{"compound": "Hf4AsN4Te", "space_group": "No. 194", "method": "r²SCAN", "magnetization M [μB per atom]": 0.0}
{"compound": "Ir4GaGe3", "space_group": "No. 6", "method": "PBEsol", "magnetization M [μB per atom]": 0.0}
{"compound": "MgBe2S3", "space_group": "No. 36", "method": "r²SCAN+rVV10", "magnetization M [μB per atom]": 0.0}
{"compound": "Na2CaGeO4", "space_group": "No. 82", "method": "HSE06", "magnetization M [μB per atom]": 0.0}
{"compound": "Cu4Si", "space_group": "No. 63", "method": "r²SCAN", "magnetization M [μB per atom]": 0.0}
{"compound": "MgAl2Te4", "space_group": "No. 166", "method": "r²SCAN+rVV10", "magnetization M [μB per atom]": 0.0}
{"compound": "HfZr4N4", "space_group": "No. 87", "method": "r²SCAN", "magnetization M [μB per atom]": 0.0}
{"compound": "NdNiB", "space_group": "No. 129", "method": "r²SCAN+rVV10", "remark": "4f moments left out; the magnetic order is undecided", "magnetization M [μB per atom]": 0.0}
{"compound": "Ba2Sc2O5", "space_group": "No. 55", "method": "r²SCAN", "magnetization M [μB per atom]": 0.0}
{"compound": "Mg4As2Te", "space_group": "No. 166", "method": "HSE06+D3", "magnetization M [μB per atom]": 0.0}
{"compound": "Zn3OsW4O16", "space_group": "P2/c", "method": "r²SCAN+U", "magnetization M [μB per atom]": 0.0}
{"compound": "ordered Hf0.5Zr0.5O2", "space_group": "No. 119", "method": "r²SCAN", "magnetization M [μB per atom]": 0.0}
{"compound": "Li2TaGa", "space_group": "No. 99", "method": "r²SCAN", "magnetization M [μB per atom]": 0.0}
{"compound": "barium oxide (BaO)", "space_group": "No. 187", "method": "r²SCAN", "magnetization M [μB per atom]": 0.0}
{"compound": "Zr2Sn", "space_group": "No. 62", "method": "r²SCAN", "magnetization M [μB per atom]": 0.3}
{"compound": "Lu3AuTa12O36", "space_group": "No. 6", "method": "r²SCANh", "magnetization M [μB per atom]": 0.0}